CaAl12 [I4/mmm]
functional: r²SCAN
states at the Fermi level per eV per atom of its element (Ca 3d): 0.34
states at the Fermi level per eV per atom of its element (Al 3p): 0.25

Ti6Nb2Al [C2/m]
functional: r²SCAN
states at the Fermi level per eV per atom of its element (Ti 3d): 1.02
states at the Fermi level per eV per atom of its element (Nb 4d): 0.84
states at the Fermi level per eV per atom of its element (Al 3p): 0.24

Y2PdPt [Pmc21]
functional: r²SCAN
states at the Fermi level per eV per atom of its element (Y 4d): 0.80
states at the Fermi level per eV per atom of its element (Pd 4d): 0.097
states at the Fermi level per eV per atom of its element (Pt 5d): 0.12

YHfRhIr [F-43m]
functional: r²SCAN
states at the Fermi level per eV per atom of its element (Y 4d): 0.34
states at the Fermi level per eV per atom of its element (Hf 5d): 0.62
states at the Fermi level per eV per atom of its element (Rh 4d): 0.62
states at the Fermi level per eV per atom of its element (Ir 5d): 0.40

ScFeIn5 [P4/mmm]
functional: r²SCAN
states at the Fermi level per eV per atom of its element (Sc 3d): 0.50
states at the Fermi level per eV per atom of its element (Fe 3d): 0.68
states at the Fermi level per eV per atom of its element (In 5s): 0.036
states at the Fermi level per eV per atom of its element (In 5p): 0.16

HfZr2Fe9 [R-3m]
functional: r²SCAN
states at the Fermi level per eV per atom of its element (Hf 5d): 0.35
states at the Fermi level per eV per atom of its element (Zr 4d): 0.34
states at the Fermi level per eV per atom of its element (Fe 3d): 0.31

Sr4Rh3O10 [I4/mmm]
functional: r²SCAN
states at the Fermi level per eV per atom of its element (Sr 4d): 0.079
states at the Fermi level per eV per atom of its element (Rh 4d): 1.69
states at the Fermi level per eV per atom of its element (O 2p): 0.38

Mo4GaAlC2 [P-6m2]
functional: r²SCAN
states at the Fermi level per eV per atom of its element (Mo 4d): 0.85
states at the Fermi level per eV per atom of its element (Ga 4s): 0.15
states at the Fermi level per eV per atom of its element (Ga 4p): 0.17
states at the Fermi level per eV per atom of its element (Al 3p): 0.16
states at the Fermi level per eV per atom of its element (C 2p): 0.13

BaRh6Ge3Si [P-6m2]
functional: r²SCAN
states at the Fermi level per eV per atom of its element (Ba 5d): 0.25
states at the Fermi level per eV per atom of its element (Rh 4d): 0.51
states at the Fermi level per eV per atom of its element (Ge 4s): 0.042
states at the Fermi level per eV per atom of its element (Ge 4p): 0.15
states at the Fermi level per eV per atom of its element (Si 3p): 0.11

Y8PtSe4S3 [R-3m]
functional: r²SCAN
states at the Fermi level per eV per atom of its element (Y 4d): 0.55
states at the Fermi level per eV per atom of its element (Pt 5d): 0.045
states at the Fermi level per eV per atom of its element (Se 4p): 0.067
states at the Fermi level per eV per atom of its element (S 3p): 0.038

CaY2Mg9 [R-3m]
functional: r²SCAN
states at the Fermi level per eV per atom of its element (Ca 3d): 0.78
states at the Fermi level per eV per atom of its element (Y 4d): 1.91

La4YTe5 [I4/m]
functional: r2SCAN+rVV10
states at the Fermi level per eV per atom of its element (La 5d): 1.01
states at the Fermi level per eV per atom of its element (La 4f): 0.24
states at the Fermi level per eV per atom of its element (Y 4d): 0.93
states at the Fermi level per eV per atom of its element (Te 5s): 0.006
states at the Fermi level per eV per atom of its element (Te 5p): 0.077

Sr6Bi2AsS [P21/c]
functional: r2SCAN+rVV10
states at the Fermi level per eV per atom of its element (Sr 4d): 0.33
states at the Fermi level per eV per atom of its element (Bi 6s): 0.014
states at the Fermi level per eV per atom of its element (Bi 6p): 0.095
states at the Fermi level per eV per atom of its element (As 4s): 0.007
states at the Fermi level per eV per atom of its element (As 4p): 0.037
states at the Fermi level per eV per atom of its element (S 3p): 0.017

Ba2Au3Ga6 [P-62m]
functional: r²SCAN
states at the Fermi level per eV per atom of its element (Ba 5d): 0.51
states at the Fermi level per eV per atom of its element (Au 5d): 0.097
states at the Fermi level per eV per atom of its element (Ga 4s): 0.052
states at the Fermi level per eV per atom of its element (Ga 4p): 0.53

ErNi2B2C [I4/mmm]
functional: r²SCAN
states at the Fermi level per eV per atom of its element (Er 5d): 0.55
states at the Fermi level per eV per atom of its element (Ni 3d): 0.82
states at the Fermi level per eV per atom of its element (B 2p): 0.27
states at the Fermi level per eV per atom of its element (C 2p): 0.11

Pt6BBi2 [C2/m]
functional: r²SCAN
states at the Fermi level per eV per atom of its element (Pt 5d): 0.36
states at the Fermi level per eV per atom of its element (B 2p): 0.20
states at the Fermi level per eV per atom of its element (Bi 6s): 0.065
states at the Fermi level per eV per atom of its element (Bi 6p): 0.39

MgMn2Te4 [Fd-3m]
functional: r2SCAN+rVV10
states at the Fermi level per eV per atom of its element (Mn 3d): 0.24
states at the Fermi level per eV per atom of its element (Te 5s): 0.014
states at the Fermi level per eV per atom of its element (Te 5p): 0.54

Fe3Co [P4/mmm]
functional: r²SCAN
states at the Fermi level per eV per atom of its element (Fe 3d): 0.26
states at the Fermi level per eV per atom of its element (Co 3d): 0.18

Fe3Pd4Cu [P4/mmm]
functional: r²SCAN
states at the Fermi level per eV per atom of its element (Fe 3d): 0.86
states at the Fermi level per eV per atom of its element (Pd 4d): 0.21
states at the Fermi level per eV per atom of its element (Cu 3d): 0.19

Ba2ScBi2 [Ibam]
functional: r2SCAN+rVV10
states at the Fermi level per eV per atom of its element (Ba 5d): 0.23
states at the Fermi level per eV per atom of its element (Sc 3d): 0.68
states at the Fermi level per eV per atom of its element (Bi 6s): 0.003
states at the Fermi level per eV per atom of its element (Bi 6p): 0.018

CaLa8S12 [Cc]
functional: r²SCAN
states at the Fermi level per eV per atom of its element (Ca 3d): 0.22
states at the Fermi level per eV per atom of its element (La 5d): 1.15
states at the Fermi level per eV per atom of its element (La 4f): 0.39
states at the Fermi level per eV per atom of its element (S 3p): 0.077

V2RuRh [Amm2]
functional: r²SCAN
states at the Fermi level per eV per atom of its element (V 3d): 0.74
states at the Fermi level per eV per atom of its element (Ru 4d): 0.38
states at the Fermi level per eV per atom of its element (Rh 4d): 0.24

Li6Eu2P5 [I4/mmm]
functional: r²SCAN
states at the Fermi level per eV per atom of its element (Eu 5d): 0.12
states at the Fermi level per eV per atom of its element (Eu 4f): 0.98
states at the Fermi level per eV per atom of its element (P 3p): 0.25

Mg2Pt3Cu [Cmmm]
functional: r²SCAN
states at the Fermi level per eV per atom of its element (Pt 5d): 0.24
states at the Fermi level per eV per atom of its element (Cu 3d): 0.13